Task: estimate the HSE06+D3(BJ)//r2SCAN+rVV10 result for the Mo_n cluster (n = 2) on Si(100)-(2×1) precovered with one OH + H pair per dimer, all OH on a single side of the dimer row (lowest form found, including any reaction with the surface) (remark: the same calculation in r2SCAN+rVV10 missed its lab check; an atom lies within the surface; it reacts with the surface, and a lower structure may well be missing).
Answer: cluster binding energy per atom with respect to atoms in vacuum (> 0 if bound) 3.33 eV

Task: estimate the HSE06+D3(BJ)//r2SCAN+rVV10 result for a 6-atom Ru cluster on bare monoclinic HfO2(-111) (lowest form found, unreacted with the surface) (remark: the same calculation in r2SCAN+rVV10 missed its lab check).
Answer: cluster binding energy per atom with respect to atoms in vacuum (> 0 if bound) 3.63 eV and E_frag (4 + 2 atoms, fragments adsorbed) 1.85 eV

Q: What does PBEsol give for the Pt_5 cluster on α-Al2O3(0001) hydroxylated with 15.3 bridging OH per nm² (lowest form found, unreacted with the surface) (remark: the same calculation in r2SCAN+rVV10 missed its lab check; the program warned about an electronic state)?
A: The cluster binding energy per atom with respect to atoms in vacuum (> 0 if bound) is 4.03 eV.